Calculations on As5La3O12 [R3] with HSE06 yield a calculated least direct gap of 4.69 eV, a calculated band gap with spin-orbit coupling of 4.69 eV, a density of 4.88 g/cm³ and an energy above competing phases of 59 meV/atom.
With HSE06, we obtain for InGaAs2 [P-42c] a calculated least direct gap of 0.78 eV and a calculated band gap with spin-orbit coupling of 0.67 eV. Experimentally, Ga0.5In0.5As (alloy, F-43m) has a band gap of 0.81 eV and a band gap of 0.72 eV (polycrystal, 300 K, direct, n = 5e16 to 2.5e18 cm-3, photoconductivity).
Calculations on NaCaBiMoO6 [P21] with HSE06 yield a calculated least direct gap of 3.11 eV and a calculated band gap with spin-orbit coupling of 2.95 eV.
Calculations on copper tantalum oxide (Cu2Ta4O11) [C2/c] with HSE06 yield a calculated least direct gap of 2.85 eV, a calculated band gap with spin-orbit coupling of 2.55 eV, a density of 8.19 g/cm³ and an energy above competing phases of 20 meV/atom.
Calculations on iridium bismuth antimonide (IrBiSb) [P2_1/c] with HSE06 yield a calculated least direct gap of 0.61 eV and a calculated band gap with spin-orbit coupling of 0.28 eV.
Calculations on La3AuO4 [P4/mmm] with HSE06 yield a calculated least direct gap of 2.16 eV and a calculated band gap with spin-orbit coupling of 1.52 eV.
With HSE06+D3, we obtain for BaIn2SiSeS5 [P31] a calculated least direct gap of 3.11 eV and a density of 4.29 g/cm³.
With r2SCAN+U, we obtain for Ca3Mo2O12Si3 [Ia-3d] a calculated least direct gap of 3.57 eV.
With HSE06, we obtain for Li7Ba6Cu3MgGe4Si2S24 [P2] a calculated least direct gap of 2.51 eV.
With HSE06, we obtain for Sr6CdZr(BO3)6 [R-3] a calculated least direct gap of 5.99 eV.
Calculations on F12KrNb2 [P-1] with HSE06 yield a calculated least direct gap of 5.59 eV.
With HSE06, we obtain for magnesium mercury tin iodide (Mg2HgSn3I12) [P-1] a calculated least direct gap of 2.09 eV, a calculated band gap with spin-orbit coupling of 1.78 eV, a density of 4.59 g/cm³ and an energy above competing phases of 27 meV/atom.
Calculations on O4SbSc [P2/c] with r2SCAN+rVV10 yield a calculated least direct gap of 3.68 eV.
With HSE06, we obtain for TlBiO3 [R-3] a calculated least direct gap of 1.96 eV.
With HSE06, we obtain for Cl6GaKNaRb [P2_1] a calculated least direct gap of 5.19 eV and a calculated band gap with spin-orbit coupling of 5.10 eV.
With HSE06, we obtain for Br2Cl14Mg5Rb6 [I4mm] a calculated least direct gap of 5.69 eV.